Q: What does MACE-MPA-0 (machine-learned potential) give for the neutral point defect O_i in MgZr3N (Pmmm, orthorhombic) (30-atom supercell, referenced to the pure elements)?
A: The formation enthalpy is -5.32 eV.

Task: estimate the r2SCAN result for the neutral point defect Al_Ni (site 2 of 3) in RhCo2Ni3Al6 (Amm2, orthorhombic) (24 atoms/cell).
Answer: spin polarization P close to the Fermi level 3.20 %, total magnetization of the cell 2.675 μ_B and maximum spin magnetic moment on a single atom 0.821 μ_B

Task: estimate the r2SCAN+D3(BJ) result for the (11-20) layered hexagonal MgMoN2 surface (4.3 Å thick film).
Answer: E_vac − E_VBM 3.95 eV

Q: What does PBEsol give for the point defect S_N (site 3 of 4) in Hf5Zr2C3N4 (Cm, monoclinic) (1 in every 12 substituted)?
A: The density of states within about 0.4 eV of the Fermi energy is 0.252 states/eV per atom.

Task: estimate the HSE06 result for the point defect P_As in CuAl3As2Se2 (P-4m2, tetragonal) (1 in every 8 substituted) (remark: doubtful: it includes the strain energy of another functional's geometry).
Answer: substitutional energy -0.17 eV

Task: estimate the optB88-vdW result for the point defect Ti_Si in Hf5Si3 (P63/mcm, hexagonal) (1 in every 12 substituted) (remark: doubtful: it includes the strain energy of another functional's geometry).
Answer: substitutional energy 2.65 eV

Q: What does HSE06 give for the (110) surface of PdAgZn2 (P4/mmm) (6.0 Å film)?
A: The computed band-gap energy is 0.00 eV.

Q: What does PBEsol give for the point defect Te_S in Pb3SSe2 (C2/c, monoclinic) (1 in every 6 substituted)?
A: The substitutional energy is 0.53 eV.

Q: What does PBEsol give for BaAuGa2 (Cmcm, orthorhombic)?
A: The volume is 23.9 Å^3/atom.

Task: estimate the LDA result for ordered Zr2.5Ti2.5Ge3 (Amm2, orthorhombic).
Answer: density of states within about 0.4 eV of the Fermi energy 0.662 states/eV per atom

Q: What does HSE06 give for the neutral point defect P_Al (site 3 of 3) in ordered In0.25Al0.75P0.75As0.25 (Cm, monoclinic) (48 atoms/cell)?
A: The computed widest band gap in the vicinity of the Fermi level is 1.122 eV and the computed electronic gap between occupied and empty levels is 0.590 eV.

Q: What does r2SCAN-L give for In13ReSe14 (R3, rhombohedral)?
A: The computed widest band gap in the vicinity of the Fermi level is 0.524 eV and the computed electronic gap between occupied and empty levels is 0.524 eV.